BeMoO4 (space group I-4) was studied in DFT (r2SCAN), where its enthalpy of formation equals -2.4 eV/atom.

Within DFT (r2SCAN), Y3Zr4Pd8 (space group I4/mmm) is found to have an enthalpy of formation of -0.8 eV/atom.

Within DFT (r2SCAN), Al1 B2 O6 Y1 (space group R3̄) is found to have an enthalpy of formation of -3.2 eV/atom.

Co1 Cu1 Ge1 (space group P4/nmm) was studied in DFT (r2SCAN), where its enthalpy of formation equals 0.0 eV/atom.

Within DFT (r2SCAN), Au1 Ca1 Pb1 (space group Pmmn) is found to have an enthalpy of formation of -0.7 eV/atom.

Within r2SCAN+rVV10, Au1 Pt6 Sb1 (space group Fm3̄m) is found to have an enthalpy of formation of -0.1 eV/atom.

Al1 Mo1 Si1 (space group P3₂12) was studied in DFT (r2SCAN), where its enthalpy of formation equals -0.4 eV/atom.

Li1 S4 Ti2 (space group P3m1) was studied in vdW-DF-cx, where its enthalpy of formation equals -1.5 eV/atom.